Calculated properties

Q: What does r²SCAN give for Hg2Os2O7 (Fd-3m)?
A: The atomic volume is 12.4 Å³/atom.

Task: estimate the TASK result for MgSb2S4 (Fd-3m).
Answer: theoretical E_gap 2.19 eV